formula	space group	theory	4d orbital population per Y atom (occupied states)	centroid of the occupied Y 4d PDOS (EF = 0) [eV]	3d orbital population per Co atom (occupied states)	centroid of the occupied Co 3d PDOS (EF = 0) [eV]	5s orbital population per In atom (occupied states)	centroid of the occupied In 5s PDOS (EF = 0) [eV]
Y3Co2In	P4/mmm	r2SCAN	2.2	-1.75	7.8	-1.83	1.2	-5.74